We ran r2SCAN+rVV10 with HSE06 band edges on L-Mg2NF(001)/half-Heusler DyNiSb(100) (remark: 4f levels left out) and found that its hole barrier from Mg2NF into DyNiSb is -1.85 eV and its electron barrier from DyNiSb into Mg2NF is 1.39 eV.
When hexagonal BeO(10-10)/tetragonal Ga2Te5(121) is calculated with r2SCAN+rVV10 with HSE06 band edges, the hole barrier from BeO into Ga2Te5 is -2.93 eV and the electron barrier from Ga2Te5 into BeO is 5.17 eV.
We ran r2SCAN meta-GGA on PtTa on amorphous ZrO2 (remark: a learned potential made the glass; this method failed a lab check: effective work function on HfO₂) and found that its metal gate effective work function is 4.17 eV.
We ran r2SCAN+rVV10 on cubic Ir(111) covered by 1T-PdTe2(0001) and found that its interfacial work of separation is 2.31 J/m2, its d_min (film–substrate) is 2.58 Å and its contact potential difference Φ(PdTe2) − Φ(Ir) is -0.742 eV.
When I4/mmm Ca4Bi2O(001) on P42/mnm TiO2(100) is calculated with r2SCAN+rVV10 with HSE06 band edges, the hole barrier from Ca4Bi2O into TiO2 is 3.56 eV and the electron barrier from TiO2 into Ca4Bi2O is 1.11 eV.
We ran r2SCAN+rVV10 on Pmn21 Ag3PS4(010) on Fm-3m BaF2(111) and found that its interfacial work of separation is 0.294 J/m2, its d_min (film–substrate) is 2.42 Å and its interface dipole Δ is 0.565 eV.
We ran r2SCAN+rVV10 on tetragonal Ba3In2O6(001) covered by rhombohedral Ni3S2(01-12), coincidence cell 2 (remark: this method failed a lab check: work of separation) and found that its interfacial work of separation is 1.18 J/m2.
We ran r2SCAN+rVV10 with HSE06 band edges on cubic KMgF3(110)/rhombohedral BiFeO3(11-20) and found that its hole barrier from KMgF3 into BiFeO3 is -3.64 eV and its electron barrier from BiFeO3 into KMgF3 is 2.78 eV.